Computed values

According to r2SCAN+U, Mn3Fe2W(PO4)6 (P1) has a G of 34.7 GPa, a Young's modulus E of 93.2 GPa, a Poisson's ratio (μ) of 0.34, a density of 3.80 g/cm3, a bulk modulus (K) of 92.1 GPa and a universal elastic anisotropy (AU) of 1.7.
At the r2SCAN level, CoPtZnAl intermetallic (F-43m) (remark: metallic, and in good metals electrons carry most of the heat) shows a Pugh's ductility index (B/G) of 2.39, a P-wave velocity VP of 4.96 km/s, a shear-wave speed cs of 2.57 km/s, a vm of 2.88 km/s, a Debye temperature (ΘD) of 363 K and a κL,min of 1.0 W/mK.